Simulation summary

1. low-density amorphous InGaZnO$_4$ (5.24 g/cm³), In atom (bonded to 5 O; to 6 O without the defect; 2.49 Å from the defect) at an O vacancy (charge 0; the missing O was bonded to 2 In, 1 Ga and 1 Zn; nearest metals Ga at 1.6 Å, Zn at 1.7 Å, In at 2.5 Å, In at 3.2 Å and Ga at 3.8 Å): r²SCAN (remark: not checked against measurements; a learned potential made the glass; with the core hole its sign may differ) initial-state ΔBE(In 1s) vs. the In mean in the defect-free film 0.41 eV, In 1s binding energy shift without final-state effects, relative to the same atom in the absence of the defect -0.01 eV